DFT results

Compound, Space group, Case, Method, Remark, "Direct nonradiative multiphonon hole capture cross section at T = 300 K, initial charge state 0 [cm²]"
monoclinic HfO2, P2_1/c, "tin–vacancy defect pair (Sn_Hf–V_O), on the O site with 3 Hf neighbours at a mean 2.08 Å, net spin 1 μB at charge +1 and 0 μB at charge 0", HISS + one-dimensional multiphonon theory with HSE06 coupling, "one charge is never the lowest (negative U); the host also self-traps holes; such values missed their lab check badly, and real capture can be far faster", 3.2e-23